crystal; symmetry; case; method; remark; result
NbWCrN3; No. 156; -; r2SCAN meta-GGA; "not the ground state; doubtful: the cells may be in different spin or electronic states, so their differences needn't come from the stated change"; "ρ_calc 10.46 g/cm³; mean distance to the closest neighbouring atom 2.127 Å; unit cell dimension a 2.865 Å; unit-cell edge length c 8.283 Å"
Sn2GeSi; No. 156; +1.5% biaxial strain in the (0001) plane; DFT (PBE); -; "E(ε) − E(0) 4.385 meV atom⁻¹; average in-plane normal stress (+ tensile, − compressive) 1.634 GPa"
Sr2TiSnO6; No. 225; -1.6% uniaxial strain along [110]; rigid-ion Morse (force field); -; "E(ε) − E(0) 2.536 meV atom⁻¹; applied uniaxial stress (σ > 0 for tension) -4.025 GPa"
Ti3Al; No. 194; -0.75% biaxial strain in the (0001) plane; r2SCAN meta-GGA; without LO-TO splitting; highest optical phonon frequency at Γ 328 1/cm
BaHf2O5; No. 12; -; HSE06@PBE; -; calculated energy gap 5.3 eV
TiNbC2; P4/mmm; -; revPBE; -; "density of states N(E) averaged over approximately EF ± 0.2 eV 0.329 states/eV per atom; mean Fermi speed 6.146 10⁵ m/s; arithmetic mean of the Voigt and Reuss shear moduli 204.6 GPa; E_Hill 490.8 GPa; C11 535.7 GPa; C12 169.3 GPa"
GaY4N5; No. 160; -; PET-OMat-S (machine-learned potential); without LO-TO splitting; highest optical phonon frequency at Γ 613 1/cm
ScAlN2; P3m1; -0.75% uniaxial strain along [0001]; DFT (PBEsol); -; average volume per atom 12 Å3/atom
FePtPdNi; No. 47; -; DFT (PBEsol); -; average volume per atom 13 Å3/atom
GaB3N2P2; No. 38; -; DFT (PBEsol); -; "unit cell dimension a 3.065 Å; unit-cell parameter b 6.118 Å; unit-cell edge length c 8.819 Å; ρ_calc 3.859 g/cm³; mean distance to the closest neighbouring atom 1.769 Å"
NbWS4; No. 187; -; rev-vdW-DF2; -; average volume per atom 19 Å3/atom
Pb5SSe2Te2; No. 160; -; DFT (PBEsol); -; "ρ_calc 8.279 g/cm³; mean distance to the closest neighbouring atom 3.074 Å; unit cell dimension a 4.381 Å; unit-cell edge length c 53.62 Å; mean first-shell distance at the Pb site 3.103 Å"
IrSeTe; No. 31; -; PET-MAD-S 1.6 (machine-learned potential); -; formation energy from the elements -0.3 eV/atom
InAlSe3; No. 8; -; revPBE+D3(BJ); -; mh* (harmonic average over directions) 0.825 m₀
Nd2Pt3Ni4In16; No. 65; -; DFT (PBE); -; average volume per atom 22 Å3/atom
cubic Rb3Bi; No. 225; +1.5% uniaxial strain along [111], other dimensions held; HSEsol; -; calculated lowest direct bandgap 0.546 eV